First-principles data

C<sub>7</sub>PSr<sub>2</sub> [P-1] (wavelength: 633, thickness: 10) was studied in r2SCAN+rVV10, from the optical spectrum, where its free-carrier plasma energy equals 3.30 eV.

Within r2SCAN+rVV10, from the optical spectrum, Lu5Zn2N5 [I4/mmm] is found to have a free-carrier plasma energy of 3.48 eV.

Within r2SCAN+rVV10, from the optical spectrum, AsBi<sub>2</sub>Cd<sub>4</sub>Rb [R-3m] is found to have a free-carrier plasma energy of 1.65 eV.

Within r2SCAN, from the optical spectrum, Li2Pt3Al6 [P-3m1] is found to have a free-carrier plasma energy of 6.73 eV.

In<sub>4</sub>Pd [Im-3m] was studied in r2SCAN, from the optical spectrum, where its free-carrier plasma energy equals 7.95 eV.

Within r2SCAN, from the optical spectrum, MgHgIn [Pnma] is found to have a free-carrier plasma energy of 6.99 eV.

Within r2SCAN+rVV10, from the optical spectrum, CaIr2Si2 [I4/mmm] is found to have a free-carrier plasma energy of 4.59 eV.

Li2PtAl [F-43m] was studied in r2SCAN, from the optical spectrum, where its free-carrier plasma energy equals 7.56 eV.

Within PBEsol, from the optical spectrum, S<sub>5</sub>V<sub>2</sub> [C2/m] (wavelength: 633, thickness: 200) is found to have a free-carrier plasma energy of 2.63 eV.

Within r2SCAN, from the optical spectrum, AlMg<sub>2</sub>Ru<sub>2</sub> [I4/mmm] is found to have a free-carrier plasma energy of 4.68 eV.

Within r2SCAN, from the optical spectrum, HgLi<sub>2</sub>Na<sub>5</sub> [P4/mmm] is found to have a free-carrier plasma energy of 5.62 eV.

NbSe<sub>3</sub> [P2<sub>1</sub>/m] was studied in r2SCAN+rVV10, from the optical spectrum, where its free-carrier plasma energy equals 4.69 eV.